Calculated properties

In2GaAlO6 (R3) was studied in HSE06@PBE, where its calculated band gap equals 3.8 eV. Ge3SiO8 (P2/m) (+1% biaxial strain in the (100) plane) was studied in GGA-PBE, where its calculated smallest direct gap equals 1.621 eV. Within GGA-PBEsol, Nb7Co6 mu phase ((0001)-plane biaxial strain: -1%) is found to have a lattice constant a of 4.866 Å, a lattice constant c of 25.97 Å, a density of 9.391 g/cm³, a mean distance to the nearest neighbour of 2.512 Å, a shortest distance from Nb to its first shell of neighbours of 2.493 Å and a longest distance from Nb to its first shell of neighbours of 3.100 Å. tetragonal Sr3ZrTi2O9 (P4/mmm, #123) was studied in rigid-ion Morse (force field), where its shear modulus (Hill average) equals 101.4 GPa, its Young's modulus (Hill average) equals 254.5 GPa, its elastic constant C11 equals 313.6 GPa, its elastic constant C12 equals 96.36 GPa, its elastic constant C13 equals 105.4 GPa and its elastic constant C33 equals 312.7 GPa. Within r2SCAN+rVV10, trigonal NbReS2Se2 (P3m1, #156) is found to have a density of states within about 0.2 eV of the Fermi level of 0.735 states/eV per atom. Within WC, monoclinic ZrGeSiO6 (P2, #3) is found to have a calculated band gap of 4.7 eV. An ultrathin sheet of CrAsS4 (biaxial strain ε∥ = +2.25%) was studied in SCAN (remark: not the ground state), where its largest spin moment on one atom equals 2.934 μB. hexagonal MoSSe (P-6m2, #187) was studied in GGA-PBE (remark: doubtful: it includes the strain energy of another functional's geometry), where its formation energy equals -0.8 eV per atom.